{"formula": "Pb5Sn2Se2Te5", "sg": "R3m", "xc": "DFT-PBEsol", "energy of formation [eV/atom]": -0.39}
{"formula": "HfNiGe", "sg": "P-62m", "xc": "DFT-PBEsol", "calculated band gap [eV]": 0.00}
{"formula": "NiPt5Cu4", "sg": "P4/mmm", "xc": "DFT-PBEsol", "bulk modulus [GPa]": 231}
{"formula": "HfPd4Al3", "sg": "R-3m", "case": "biaxial ε_∥ = -1%, (0001) plane", "xc": "WC", "density of states within about 0.2 eV of the Fermi level [states/eV per atom]": 0.494}
{"formula": "Mn3Ga4", "sg": "Immm", "xc": "MACE-MPA-0 (machine-learned potential)", "energy of formation [eV/atom]": -0.06}
{"formula": "Co4In3Sn2Sb", "sg": "P3m1", "xc": "PET-OMat-S (machine-learned potential)", "elastic constant C44 [GPa]": 61.72, "Poisson's ratio (Hill average)": 0.358, "longitudinal speed of sound in a polycrystal [km/s]": 3.815, "transverse speed of sound in a polycrystal [km/s]": 1.796, "elastic Debye temperature [K]": 225.5}
{"formula": "ordered Na0.5K2.5P", "sg": "P3m1", "xc": "PET-OMat-S (machine-learned potential)", "remark": "without LO-TO splitting", "top optical phonon [cm-1]": 187}
{"formula": "Hf6CuAuAl4", "sg": "I4/mmm", "xc": "optB88-vdW", "remark": "doubtful: it includes the strain energy of another functional's geometry", "energy of formation [eV/atom]": -0.35}
{"formula": "WCo3", "sg": "P-6m2", "xc": "OFR2", "net moment [μB/atom]": 1.01}
{"formula": "ordered In0.5Ga0.5P0.25Sb0.75", "sg": "P-4m2", "xc": "N12", "shear modulus (Hill average) [GPa]": 29.18, "Young's modulus (Hill average) [GPa]": 73.50, "elastic constant C11 [GPa]": 94.74, "elastic constant C12 [GPa]": 20.62, "elastic constant C13 [GPa]": 37.24, "elastic constant C33 [GPa]": 79.08}
{"formula": "Ag3NO3Se", "sg": "R3c", "xc": "DFT-PBEsol", "hole mass (harmonic mean over directions) [m_e]": 1.395, "shear modulus (Hill average) [GPa]": 9.29, "Young's modulus (Hill average) [GPa]": 26.29, "elastic constant C11 [GPa]": 78.99, "elastic constant C12 [GPa]": 51.15}
{"formula": "Nb3Si5C8", "sg": "P3m1", "case": "under uniaxial strain of -1.2% in the [1-100] direction", "xc": "DFT-r2SCAN", "lattice constant a [Å]": 3.156, "lattice constant c [Å]": 21.66, "density [g/cm³]": 4.548, "mean distance to the nearest neighbour [Å]": 1.930, "shortest distance from Si to its first shell of neighbours [Å]": 1.878, "longest distance from Si to its first shell of neighbours [Å]": 1.956}